Computed values

[DFT-r2SCAN] Rb2AcLaS4 (space group P2/m), Sb substituting for S (next to 2 Ac, 1 La and 3 Rb), 1 in 16: total magnetization of the cell = 1 μB
[DFT-r2SCAN] ordered Mg0.75Zn0.25O (space group No. 8), Na substituting for Mg (site 1 of 3), 1 in 12: total magnetization of the cell = 1 μB, highest spin moment of any atom = 0.260 μB
[HLE17] monoclinic Ag2CO3, Ir substituting for Ag, 25% Ir (remark: doubtful: the moment doesn't fit the electron count, so bands are partly filled on this k-mesh): total magnetization of the cell = 0.594 μB, highest spin moment of any atom = 0.461 μB
[r²SCAN+rVV10] Cs3Li3Fe3AsS5 (space group P1), far pair: total magnetization of the cell = 22 μB, highest spin moment of any atom = 3.386 μB